Computed values

a collision-limit estimate on ωB97M(2)//PBE0-D3(BJ) with Lindemann falloff gives the gas-phase reaction WOBr → WO + Br (remark: not checked against measurements; spin-orbit coupling is treated only roughly; a ground state's spin is unsure) a log k upper limit (base 10, k in s⁻¹) at 300 °C and 100 Pa N2 of -24.7.

LC-ωPBE-D3(BJ)/SMD//B3LYP-D4 predicts that the Si-O bond-breaking step in wet etching of SiO2 (modeled by the SiF3-OSiF3 cluster) by liquid water (pure water, 3 explicit water molecules added, associative alternative to the lowest pathway identified) (remark: this method missed its lab check; rough, as a constrained structure stands in for a saddle) has a largest free energy barrier at 25 °C measured from the reactants or any preceding minimum of 34.8 kJ/mol.

rev-vdW-DF2 gives Al(C2H5)2(CH3) on Al-terminated Al3Ti(110) (remark: some starts fell apart, so it may be short-lived) a nearest-neighbor distance from adsorbate Al to surface Al of 2.62 Å, a minimum bond length from adsorbed-species aluminum to surface titanium of 2.81 Å, a minimum bond length from adsorbed-species carbon to surface aluminum of 2.15 Å, a maximum Al-C bond length within the adsorbate of 2.41 Å and a C–C bond distance in the adsorbate of 1.53 Å.

transition-state theory on rev-vdW-DF2//r2SCAN+rVV10 predicts that bis(ethylcyclopentadienyl)ruthenium adsorbed on a full inhibitor layer of ethanol (bound by EtOH → C2H5O* + ½ H2; 5.9 per nm²), less one molecule per cell, on clean Mo(110) surface (supercell area of 1.54 nm²) (remark: not checked against measurements; the reference layer relaxed to a lower form; with estimated vibrations) has a log10 of the molecular desorption rate constant in s⁻¹ at 150 °C of 12.6.

ωB97M-V//ωB97X-D3(BJ) predicts that the process FeO(g) + e⁻ → Fe(g) + O⁺(g) + 2e⁻ (remark: not checked against measurements) has a minimum energy thermochemically required for the reaction at 0 K of 17.60 eV.

PW6B95-D3(BJ)//ωB97X-D3(BJ) predicts that the silyl-transfer reaction MoOCl4 + SiH4 → MoO(SiH3)Cl3 + HCl in the gas phase (remark: not checked against measurements) has an enthalpy of reaction at 298 K of 25.5 kJ/mol.

r2SCAN gives Cl at an interstitial site (Cl_i) in Ta in Im-3m, #229 (ground-state configuration, Cl adjacent to 6 Ta, Cl2 gas as the Cl reservoir) (remark: not checked against measurements) a heat of solution without zero-point correction of 1.45 eV and a ZPE-corrected solution energy of 1.51 eV.

rev-vdW-DF2//r2SCAN+rVV10 gives the reaction P (second layer) + Si (top layer) → P (top layer) + Si (second layer) (direct exchange between the top two layers; the two bonded atoms swap places directly, with no adatom or vacancy to help) on clean silicon (001) 2×1 surface under an equibiaxial in-plane strain of −1.5% (surface supercell of 2.29 nm²) (remark: not checked against measurements; a higher saddle may lie on the way; its electronic state is in doubt) a ΔE‡ of 1.22 eV, an activation energy of the reverse reaction of 1.79 eV and a ΔE‡_overall, largest rise from any state to a subsequent one of 1.24 eV.

rev-vdW-DF2//r2SCAN+rVV10 gives SiMe3(NMe2) adsorbed on bare β-Ga2O3(010) (non-dissociative adsorption, θ = 0.73 nm⁻²) (remark: not checked against measurements; the surface is metastable, as it has a lower form) an adsorption energy, defined as E(adsorbate/surface) − E(surface) − E(free adsorbate) of -1.76 eV.

r2SCAN ΔSCF predicts that substitutional As on the Ge site (AsGe) in argutite (GeO2) (charge -1, atom: O with 2 Ge at 1.84 to 1.85 Å and 1 As at 2.03 Å, 2.0 Å from the defect) (remark: such values missed their lab check) has a ΔE_B(O 1s) relative to the perfect crystal of -1.10 eV, an O 1s initial-state CLS vs. defect-free bulk of -0.78 eV and a final-state relaxation contribution to the O 1s BE shift from the perfect-lattice value of -0.32 eV.

DLPNO-CCSD(T)/CBS//B3LYP-D4 plus ωB97M-V/SMD solvation gives the aqueous process yielding SiF(OH)2(OC(O)(CH3)) + SiH3(OH) from CH3COOH + SiF(OH)2(OSiH3) (1 mol dm⁻³ in pure water, undissociated forms, no explicit solvent) (remark: checked against only a few measurements) a Gibbs free energy of reaction at 25 °C of 32.4 kJ/mol.

r2SCAN+rVV10 gives (3-dimethylaminopropyl)dimethylindium adsorbed on bare Cu(111) (non-dissociative adsorption, θ = 1.14 nm⁻²) (remark: partly dissociated, with a bond stretched by over 18%; at best metastable, as a reacted form is lower in r2SCAN+rVV10) a sum of the net atomic Bader charges over the adsorbate of -0.17 e and a ΔΦ_ads of -0.87 eV.

optB88-vdW//rev-vdW-DF2 gives the reaction ring-C6* → chain-C6* on Si-terminated MnP-type RhSi(011) (axes b < a < c) (chain-C6: a chain of bare carbon atoms, ring-C6: a ring of bare carbon atoms) (remark: not checked against measurements) an energy of reaction with all species adsorbed separately of -0.79 eV.

r2SCAN+rVV10 predicts that substitutional Ru on the Ga site (RuGa) in GaSb has a QTAIM charge of the Ru atom with the defect in the +1 charge state of -0.25 e, a QTAIM charge of the Ru atom with the defect in the 0 charge state of -0.29 e and a QTAIM charge of the Ru atom with the defect in the -1 charge state of -0.38 e.

PBEsol ΔSCF on r2SCAN geometries gives a Zr–H defect pair (Zr_Si–H_i) in α-quartz O2Si in P3_221, #154 (charge -1, atom: O with 1 Si at 1.63 Å and 1 Zr at 2.00 Å, 2.0 Å from the defect) (remark: such values missed their lab check) a ΔE_B(O 1s) relative to the perfect crystal of -3.04 eV.

ωB97M-V//ωB97X-D3(BJ) predicts that the gas-phase ion-pair formation e⁻ + Mo(MeCp)(CO)2(NO) → Mo(MeCp)(CO)(NO)⁻ + CO⁺ + e⁻ (remark: not checked against measurements) has a minimum energy thermochemically required for the reaction at 0 K of 14.79 eV.

PBE0-D3(BJ)/SMD//B3LYP-D4 with no outer waters and a literature proton hydration energy predicts that the protolysis of C10H15N2O8⁻ in water (C10H15N2O8⁻ ⇌ C10H14N2O8²⁻ + H⁺) (ligand, in any protonation state: ethylenediaminetetraacetate) (remark: the same calculation in ωB97M-V/SMD missed its lab check; the method's mean absolute error on like measurements is 3.8 log units) has a negative base-10 logarithm of the acid dissociation constant at 25 °C of 4.9.

ωB97M-V/C-PCM//B3LYP-D4 predicts that the aqueous reaction Si(OCH3)2(CH2CH2CH3)-OCH3 + OH⁻ (Si–O bond scission) (3 additional explicit H₂O, etchant at 1 mol L⁻¹, associative reaction path) (remark: this method missed its lab check) has a largest free energy barrier at 25 °C measured from the reactants or any preceding minimum of 82.1 kJ/mol and a lg(k/s⁻¹) per bond from Eyring theory at 25 °C and c(etchant) = 1 mol/L of -1.6.

r2SCAN + T-matrix and Boltzmann transport gives substitutional Cd on the C site (CdC) in beta-CSi (charge +4, defect conc. 1E20 cm-3, w/o free-carrier scattering) (remark: this method missed its lab check on dopants that give free carriers; the defect's scattering is probably a little low) an avg. phonon-defect relaxation rate 1/τ_def (f = 2 THz) of 14 ns⁻¹, an avg. phonon-defect relaxation rate 1/τ_def (f = 3 THz) of 5.4 ns⁻¹, an avg. phonon-defect relaxation rate 1/τ_def (f = 4 THz) of 10 ns⁻¹, an avg. phonon-defect relaxation rate 1/τ_def (f = 6 THz) of 39 ns⁻¹, an avg. phonon-defect relaxation rate 1/τ_def (f = 8 THz) of 150 ns⁻¹ and an avg. phonon-defect relaxation rate 1/τ_def (f = 12 THz) of 150 ns⁻¹.

PBEsol gives a rutile TiO2/GeO2 (110) superlattice (2/2 cation-layer stacking, stress-free) (remark: not checked against measurements) a total energy minus that of 0.5 rutile TiO2 and 0.5 rutile GeO2 combined of 21.9 meV per formula unit.

r2SCAN+rVV10 gives the reaction BH3(g) → BH2* + H* (dissociative adsorption; BH2 goes to the Si rest atom and H to the Si adatom) at an adatom and the nearest rest atom (bare Si and bare Si) on clean Si(111)-(2×2) adatom reconstruction (surface supercell of 1.54 nm²) (remark: this method missed its lab check on barriers) an activation energy with respect to the adsorbed reactant of 0.68 eV, an E_TS relative to separated reactants of -0.93 eV and an activation energy of the reverse reaction of 0.78 eV.

LAK on r2SCAN geometries predicts that an O atom (neighbours Ga at 1.91 Å (which has 3 O), Zn at 1.95 Å (4 O), In at 2.37 Å (5 O), In at 2.38 Å (5 O); 2.19 Å from the defect) at an O vacancy (charge +1; the missing O was bonded to 2 In and 2 Ga; nearest metals Ga at 1.8 Å, Ga at 2.1 Å, In at 2.2 Å, In at 2.5 Å and Zn at 3.3 Å) in amorphous In-Ga-Zn oxide (In:Ga:Zn = 2:3:1) (remark: a learned potential made the glass; this form is never the stable one in HSE06) has a s-orbital spin population in the atom's PAW sphere of 0.011 electrons and a l = 1 projected spin population in the atom's PAW augmentation sphere of 0.074 electrons.

PBEsol on rescaled r2SCAN geometries gives a freestanding NW (wire axis ∥ [2-1-10], D = 1.54 nm) of CW in P-6m2, #187 (52 atoms/cell, cell formula W26C26) (remark: functionals differ widely on its moments; its moments gain little, and may vanish with more k-points) an electronic density of states at the Fermi energy, N(E_F) of 0.360 states/(eV atom).

r2SCAN+rVV10 gives rock-salt Al0.75Sc0.25N with 12.5% Hf substitution and 4.17% compensating cation vacancies (both per cation site) (no applied stress, one SQS realization with cell contents Al28Sc12Hf6N48) an effective coordination of N atoms of 5.5 and a mean bond length of nitrogen atoms of 2.102 Å.

transition-state theory on HSE06-D3(BJ)//r2SCAN+rVV10 with a ωB97M-V cluster correction gives the reaction Si2H6(g) → SiH3* + SiH3* (dissociative adsorption) at two bonded surface atoms (bare Ge and bare Ge) on hydrogen-passivated silicon (110) surface outside the reaction site (surface supercell of 1.25 nm²) (remark: r2SCAN+rVV10 missed its lab check on barriers) a lg(k/s⁻¹), adsorbed state → TS, at 800 °C of 7.6 and a lg(k/s⁻¹), adsorbed state → TS, at 1000 °C of 8.2.

PBEsol on r2SCAN geometries predicts that lithium impurity atoms dissolved in MoSi2 in I4/mmm, #139 (element-rich limits at μ_i = μ_i(pure element) or where a vacancy formation energy reaches zero, other compounds neglected) (remark: not checked against measurements; may not be converged with the cell's size; this route is in doubt) has a Q_int (equilibrium, Mo-rich, from the most stable site) of 5.05 eV and a Q_int (equilibrium, Si-rich, from the most stable site) of 4.38 eV.

r2SCAN gives an In atom (bonded to 6 O at 2.07 to 2.30 Å) in a-In–Ga–Zn–O with cation ratio In:Ga:Zn = 5:1:3 (defect-free quenched configuration #2) (remark: such values missed their lab check, which had only other elements; a learned potential made the glass) a QCC C_Q for In-115 of -207 MHz and an asymmetry parameter of the nuclear quadrupole interaction of 0.63.

RPBE-D3//r2SCAN+rVV10 gives Al(NMe2)3 adsorbed on hydroxylated anatase TiO2(001), with 4.7 terminal OH per nm² (coverage 0.78 per nm², reacted: AlC6H20N3 (with H2 from the surface, on O)) (remark: not checked against measurements; the real surface's reconstruction is left out; counts from the monomer, though the vapour can be largely dimers; other products may be lower) a reactive adsorption energy E_ads vs. gas-phase adsorbate (more negative = stronger binding) of -3.35 eV.

HSE06 gives O-vacancy defect near the interface of an amorphous Al2O3 film on amorphous InGaZnO4 (z = 1.4 Å into a-Al2O3 (z = 0 at interface 2), bonding neighbors: 3 Al) (remark: one site in one model; one charge is only metastable; a nearby site is lower; a lower state of another sort isn't counted; not converged with the cell's size; a lower structure may be missing; this method missed its lab check) a defect level (+2/+1) above E_V of a-InGaZnO4 of 4.52 eV, a (+2/+1) charge transition level below the CBM of amorphous InGaZnO4 of -1.89 eV, a defect level (+2/+1) above E_V of a-Al2O3 of 4.34 eV, a (+2/+1) charge transition level below the CBM of amorphous Al2O3 of 1.10 eV, a defect level (+2/0) above E_V of a-InGaZnO4 of 3.57 eV and a (+2/0) charge transition level below the CBM of amorphous InGaZnO4 of -0.94 eV.

LAK on r2SCAN geometries gives an O atom (bonded to 2 In and 1 Ga; 1.75 Å from the defect) at interstitial H (charge -1; as a hydroxyl; nearest metals Zn at 2.3 Å, Ga at 2.3 Å, In at 2.6 Å, In at 2.8 Å and In at 2.8 Å) in low-density amorphous structure of InGaZnO4 at 4.75 grams per cubic centimetre (remark: such values missed their lab check; a learned potential made the glass; it may ionize in a larger cell; metals trap two of the electrons, and in HSE06 such forms are almost never as stable as charge +1; includes a lasting rearrangement of the glass) a C_Q (e²qQ/h) of ¹⁷O of 3.98 MHz.

r2SCAN + Boltzmann transport with a constant relaxation time gives AuTlSb in Pna21 (r2SCAN structure, axes c < a < b) (remark: this method missed its lab check on Hall coefficients for a constant mean free path; without dispersion, so weakly bound layers or chains may lie too far apart; so anisotropic that a polycrystal's value can lie far from the mean) a low-field Hall coefficient R_0 for H ∥ a at T = 295 K of 29.1 ×10⁻¹⁰ m³/C, an ordinary Hall effect (OHE) coefficient in a weak b-axis magnetic field at 295 K (negative for electrons) of 22.6 ×10⁻¹⁰ m³/C, a low-field ordinary Hall coeff. (295 K, B ∥ c, n-type negative) of 21.9 ×10⁻¹⁰ m³/C and a direction-averaged initial slope dρ_H/dB of the ordinary Hall resistivity at 295 K (negative if electron-like) of 24.5 ×10⁻¹⁰ m³/C.

r2SCAN predicts that O on N's site in Si2N2O in Cmc21 (charge -1, atom: Si with 1 O at 1.65 Å, 2 N at 1.75 to 1.80 Å and 1 Si at 2.49 Å, 1.6 Å from the defect) (remark: the vacancy's electrons may be shared out unevenly) has a Si Bader charge q (ground state) of 2.02 e and a change in Si Bader charge relative to the perfect crystal of -1.11 e.